formula  symmetry  system  method  remark  result
H2InI5  P1  -  rVV10  without LO-TO splitting  highest-frequency Γ mode without LO–TO splitting 1879 cm⁻¹
tungsten digermanide  I4/mmm  +2% equibiaxial strain in (001), other strain components zero  hybrid DFT (HSE06)  -  mean density of states in a window of roughly ±0.2 eV centred on EF 0.099 states/eV per atom; elastic strain energy 17.50 meV atom⁻¹; average of the two in-plane principal stresses (tension taken as positive) 8.972 GPa